DFT results

At the r2SCAN + harmonic transition-state theory level, O vacancy in the vicinity of the a-SiO2/a-Al2O3 interface (0.5 Å into the amorphous Al2O3 from interface 2, total charge +1, reaction: H in the O vacancy → the vacancy + H on a nearby anion) (remark: one path at one site in one model; only H's modes are counted; no tunnelling; not checked against measurements) shows a forward kinetic isotope effect, kH/kD, at 125 °C of 1.7, a forward kinetic isotope effect, kH/kD, at 400 °C of 1.5, a ratio of reverse rate constants for H and D, kr(H)/kr(D), at 125 °C of 4.0 and a ratio of reverse rate constants for H and D, kr(H)/kr(D), at 400 °C of 2.5. At the RPBE//rev-vdW-DF2 level, CH2C(O)CHCCH* dissociation to CH2CCHCCH* and O* on the Al/Ir-terminated IrAl(110) surface at a preadsorbed Al coverage of 11.7 nm⁻² (periodic surface cell of 1.02 square nanometres) shows a difference in gas-referenced transition-state energy between the covered and clean surfaces (covered − clean) of -1.13 eV. According to rev-vdW-DF2, SiI3N(C(CH3)(NCH3))(CH3) adsorbed on NiSi(010) with mixed Ni/Si termination (lattice axes ordered b < a < c) (remark: this method missed its lab check; a lower, chelated state may have been missed) has an adsorption energy (negative values indicate binding) of -1.95 eV and a formation energy relative to CH4(g), NH3(g), SiH4(g), HI(g) and H2(g) of -0.12 eV. At the DFT (r2SCAN) level, the Ag_Zn-Va_O associate in wurtzite ZnO in P63mc (total magnetic moment 1 μB for q = +2 and 0 μB for q = +1) (remark: one charge would lose its carrier to a band; this method missed its lab check) shows an ε(2+/+) − Ev of -0.45 eV and an Ec − ε(2+/+) of 1.70 eV. At the PBEsol on r2SCAN+rVV10 geometries level, an unsupported (111) nanosheet comprising 6 cationic layers of m-HfO2 (P21/c) (2 Hf replaced by Gd in the middle of the film, with 1 O vacancy, per 49 Å² cell, no adsorbates) (remark: not checked against measurements) shows an E_sol (from bixbyite Gd2O3, releasing m-HfO2) of 0.693 eV per Gd and a magnitude of the change in the vacuum-level step ΔE_vac due to doping of 0.22 eV. At the HSE06 on r2SCAN geometries level, In-doped wurtzite CdS (P6₃mc) with 6.25% of the Cd sites replaced by In (1.2×10²¹ cm⁻³) (periodic doping, neutral charge state, lattice vectors held at pristine r2SCAN+rVV10 values, SOC off) (remark: this method missed its lab check) shows a calculated carrier-induced bandgap shift at matched electron density (undoped host, uniform neutralising background) of -0.145 eV, an optical gap widening in a charged cell of the undoped host with as many extra electrons and a uniform positive background of 1.536 eV, a conductivity effective mass of the undoped host with an equal electron concentration in jellium of 0.469 mₑ and a bare free-carrier plasmon energy of the impurity-free host with the same number of added electrons in jellium of 1.92 eV. At the RPBE//r2SCAN+rVV10 level, the reaction In(CH3)2* → InCH3* + CH3* (decomposition of an adsorbed fragment; the group's CH3 moves to a surface In atom that is three or more bonds from its site, and its In atom bonds to a surface N atom that is two bonds from its site) at two bonded surface atoms (In-H and N-In(CH3)2) on otherwise unpassivated InN(10-10) surface (1.61 nm² simulation cell) (remark: r2SCAN+rVV10 missed its lab check on barriers; the surface rearranged as it relaxed) shows an energy barrier measured from the start of the path of 0.20 eV and a backward reaction barrier of 0.49 eV. According to rev-vdW-DF2, the dissociation of CH3* into CH2* and H* on the Si-terminated NiSi2(111) surface precovered with 15.6 Si atoms/nm² (periodic surface cell of 1.15 square nanometres) (remark: this method missed its lab check on clean surfaces' barriers; the barrier may be too high, as the path starts above the reactants' lowest state; the surface itself rearranges) has a difference in gas-referenced transition-state energy between the covered and clean surfaces (covered − clean) of 0.28 eV.